DFT results

compound  space group  system  functional  ⁷⁵As nuclear quadrupole coupling constant [MHz]  Voronoi spin population of the atom [electrons]
zinc blende GaAs  No. 216  Mn substitutional on Ga (MnGa), charge 0, spin 2, about C3v symmetry, nucleus: As with 4 Ga at 2.44 to 2.45 Å, 6.21 Å from the atom with the most spin, mean of 6 alike  PBEsol on HSE06 geometries  -4.57  0.007